{"formula": "Zr₃MnS₆", "sg": "Cmc2₁", "xc": "r²SCAN", "energy of formation [eV per atom]": -1.6}
{"formula": "GaPt₄Mn₃", "sg": "I4/mmm", "xc": "r²SCAN", "energy of formation [eV per atom]": -0.7}
{"formula": "In₄Pd₂CaBa", "sg": "Amm2", "xc": "r²SCAN", "energy of formation [eV per atom]": -0.7}
{"formula": "In₃AgAs₂S₂", "sg": "P4̄m2", "xc": "r2SCAN+rVV10", "energy of formation [eV per atom]": -0.4}
{"formula": "ZnNi₁₂Cr₃", "sg": "P4/mmm", "xc": "r²SCAN", "energy of formation [eV per atom]": 0.0}
{"formula": "GaTl₂NaBr₄", "sg": "P2/m", "xc": "r2SCAN+rVV10", "energy of formation [eV per atom]": -1.0}
{"formula": "H₅O₉KS₂", "sg": "P2₁/c", "xc": "r²SCAN", "energy of formation [eV per atom]": -1.4}
{"formula": "Al₇Cu₁₆Ho₆", "sg": "Fm3̄m", "xc": "r²SCAN", "energy of formation [eV per atom]": -0.4}
{"formula": "Ti5In", "sg": "P-62m", "xc": "r²SCAN", "energy of formation [eV per atom]": -0.1}
{"formula": "CdPd2(PO4)2", "sg": "Fddd", "xc": "r²SCAN", "energy of formation [eV per atom]": -1.7}
{"formula": "GaMnHf₂", "sg": "P4/mmm", "xc": "r²SCAN", "energy of formation [eV per atom]": -0.3}
{"formula": "V₄C₂PS", "sg": "P6̄m2", "xc": "r²SCAN", "energy of formation [eV per atom]": -0.8}
{"formula": "C9H8N2", "sg": "Pc", "xc": "r2SCAN+rVV10", "energy of formation [eV per atom]": 0.0}
{"formula": "SnGa₂Rh₅La₂", "sg": "P4/mbm", "xc": "r²SCAN", "energy of formation [eV per atom]": -0.8}
{"formula": "Ca3Ta3WN8", "sg": "R-3m", "xc": "r²SCAN", "energy of formation [eV per atom]": -1.2}
{"formula": "PdNiHf", "sg": "Amm2", "xc": "r²SCAN", "energy of formation [eV per atom]": -0.6}
{"formula": "SnHf₃CN", "sg": "P3̄m1", "xc": "r²SCAN", "energy of formation [eV per atom]": -1.1}
{"formula": "Zn₈Cu₃Sr₃", "sg": "Immm", "xc": "r²SCAN", "energy of formation [eV per atom]": -0.2}
{"formula": "HfNbSnC", "sg": "P-3m1", "xc": "r²SCAN", "energy of formation [eV per atom]": -0.7}
{"formula": "Sn₄Ir₄Sr₃", "sg": "I4̄3m", "xc": "r²SCAN", "energy of formation [eV per atom]": -0.6}
{"formula": "C6H8N4S", "sg": "C2/c", "xc": "r2SCAN+rVV10", "energy of formation [eV per atom]": 0.0}
{"formula": "ErHoO₂Se", "sg": "P2₁/m", "xc": "r²SCAN", "energy of formation [eV per atom]": -3.5}
{"formula": "Cu₃Te₂", "sg": "P4mm", "xc": "r²SCAN", "energy of formation [eV per atom]": 0.0}
{"formula": "SrCrSeO6", "sg": "C2", "xc": "r²SCAN", "energy of formation [eV per atom]": -1.8}